[r²SCAN] Ag8P (I4/mmm, #139): L* (CIELAB colour) = 85, CIE 1976 a* coordinate = 4, color parameter b* = 4, colour coordinate C* (CIELAB) = 5